full-Heusler Co2MnAl, dilute Y impurity
functional: r2SCAN meta-GGA
remark: it replaces Mn; with a chemical potential of -0.3 eV for the replaced atom
E_sol relative to the pure solute element: 1.73 eV

niobium phosphide NbP in I41md, #109, dilute Ca impurity
functional: r2SCAN meta-GGA
remark: it replaces Nb; with a chemical potential of -2.11 eV for the replaced atom
E_sol relative to the pure solute element: 0.50 eV

tungsten germanide WGe2 in Pnma, #62, dilute La impurity
functional: r2SCAN meta-GGA
remark: it replaces W; with a chemical potential of 0.0 eV for the replaced atom
E_sol relative to the pure solute element: 2.39 eV

hexagonal Fe3Sn, dilute Co impurity
functional: r2SCAN meta-GGA
remark: it replaces Fe; with a chemical potential of 0.0 eV for the replaced atom
E_sol relative to the pure solute element: 0.01 eV

full-Heusler Co2MnSi, dilute Zr impurity
functional: r2SCAN meta-GGA
remark: it replaces Mn; with a chemical potential of -1.0 eV for the replaced atom
E_sol relative to the pure solute element: -0.58 eV

epsilon-Fe2N in P-31m, dilute Al solute
functional: r2SCAN meta-GGA
remark: it replaces Fe; with a chemical potential of -0.04 eV for the replaced atom
E_sol relative to the pure solute element: -0.65 eV

Ta5N6 in P63/mcm, dilute Al solute
functional: r2SCAN meta-GGA
remark: it replaces Ta; with a chemical potential of -1.7 eV for the replaced atom
E_sol relative to the pure solute element: -2.50 eV

bismuth selenide Bi8Se9 in R-3m, #166, dilute Si impurity
functional: r2SCAN+rVV10
remark: it replaces Bi; with a chemical potential of 0.0 eV for the replaced atom
E_sol relative to the pure solute element: 1.01 eV